Formula, System, Method, In–P nearest-neighbour bond length for charge 0 [angstrom], "Δr(In) from the lattice site, q = 0 [angstrom]"
B3 AlP, In_Al, DFT-HSE06, 2.51, 0.04